Computed values

Calculations on a surface Mo atom (bonded to H and 10 Mo; level with the adsorbate-free surface's top heavy atom; one of 2 alike) beside the adsorbed product of the step BH3 → BH2* + H* on bare Mo(110) (coverage 0.89 per nm²) with PBEsol ΔSCF on r²SCAN+rVV10 geometries (remark: its lab check passed, but had no case like this; the product may have lower forms) yield a Mo 3d5/2 core-level binding energy (CLBE, Fermi-level reference, aligned to one measured peak) of 227.71 eV and a Mo 3d5/2 CLS relative to the substrate component of -0.18 eV.